DFT results

According to PET-OMat-S+D3(BJ) (machine-learned potential), As substituting for N (site 4 of 4) in In3Al2GaN6 (space group Cm) (1 in 24) has a substitutional energy of 3.51 eV.

At the MACE-MPA-0 (machine-learned potential) level, Fe at the W position in tungstenite (tungsten disulfide) (space group P63/mmc) (1 in every 8 substituted) (remark: doubtful: it includes the strain energy of another functional's geometry) shows a substitutional energy of 2.29 eV.

At the LDA level, N at the C position in NbTiC2 (space group R-3m) (1 in every 14 substituted) (remark: doubtful: it includes the strain energy of another functional's geometry) shows a substitutional energy of -2.10 eV.

According to PBEsol, N at the C position in Si9C (space group R3m) (1 in every 4 substituted) has a substitutional energy of -1.86 eV.